Simulation summary

According to rev-vdW-DF2, an antiparallel bilayer of HfSe2 on GaSe in AbbA CbA stacking (sites lettered from the bottom, anions in capitals, strained to a common lattice) (remark: not checked against measurements; sensitive to the choice of valence shells) has a ΔE_stack w.r.t. AbbA BaC of -18.15 meV per unit cell and an interlayer separation measured between the facing planes of atoms of 3.084 Å.